Compound & Case & Theory & Energy of the S = 1/2 state relative to the S = 5/2 state [kJ/mol] & Energy of the S = 3/2 state relative to the S = 5/2 state [kJ/mol] \\
\hline
gaseous Fe(C9H15O2)3 (C9H15O2 has SMILES CCCCC(C(C)=O)=C(C)[O-]) & from the crystal with space group P-1, 2 formula units per primitive cell, hypothetical packing copied from the Co analogue & r2SCAN on geometries relaxed in each spin & 21 & 63 \\